{"formula": "CaCuP (calcium copper phosphide)", "sg": "No. 194", "xc": "DFT-r2SCAN", "energy of formation [eV per atom]": -1.0}
{"formula": "Y3Co11B4 (yttrium cobalt boride)", "sg": "No. 191", "case": "(10-11) facet, YCo2B2 termination above Co and, on the other side, Co termination above YCo3B", "xc": "DFT-r2SCAN", "mean surface energy [J/m²]": 2.41, "mean tensile surface stress averaged over directions [N/m]": 1.5}
{"formula": "Sr3BiAlO6 (strontium bismuth aluminum oxide)", "sg": "No. 14", "case": "(010) facet, O termination above SrBi", "xc": "DFT-r2SCAN", "tensile surface stress averaged over directions [N/m]": 0.8}
{"formula": "SrBi6O4(PO4)4", "sg": "P-1", "case": "V on Bi's site, site 2i at 0.33 0.13 0.51", "xc": "r2SCAN with HSE06 band edges", "unpaired electrons (charge +2)": 0.00, "unpaired electrons (charge +1)": 1, "unpaired electrons (charge 0)": 2, "unpaired electrons (charge -1)": 3, "unpaired electrons (charge -2)": 4}